r²SCAN gives Au7Be in C2/m a crystallographic density Dx of 17.30 g/cc, a ΔE vs. competing phases of 46 meV atom⁻¹ and a DOS at the Fermi level of 0.27 per eV per atom. r2SCAN+rVV10 predicts that Sn3SrTe4 in P4/mmm has a crystallographic density Dx of 5.96 g/cc, a ΔE vs. competing phases of 28 meV atom⁻¹ and a cohesive energy of 3.49 eV/atom. r2SCAN+rVV10 predicts that Ni3SiSe in P21/m has a theoretical band-gap energy of 0.00 eV. r2SCANh gives CdGeNa2O4 in I-42m a theoretical smallest direct band-gap energy Eg,dir of 3.65 eV, a crystallographic density Dx of 4.30 g/cc and a ΔE vs. competing phases of 34 meV atom⁻¹.